## M'-YTaO4 in P2/c, (010) surface, 11.1 Å film
HSE06@PBE results
E_vac − E_CBM: 2.69 eV

## Ge5Si2C (11-20) in P3m1, 3.8 Å film
DFT (PBEsol) results
E_vac − E_CBM: 4.33 eV